## baddeleyite-type HfO₂, complex of an yttrium substitutional on hafnium and a zirconium substitutional on hafnium, charge 0, spin 1/2, about C1 symmetry, nucleus: O with 3 Hf at 2.05 to 2.17 Å, 2.62 Å from the atom with the most spin
PBEsol on HSE06 geometries results
Fermi contact hyperfine coupling a_iso of ¹⁷O: -9.47 MHz
anisotropic ¹⁷O hyperfine coupling constant b (A∥ = a + 2b): -16.9 MHz
nuclear quadrupole coupling constant of ¹⁷O: -1.50 MHz
site spin magnetisation (Voronoi-cell integration): 0.109 electrons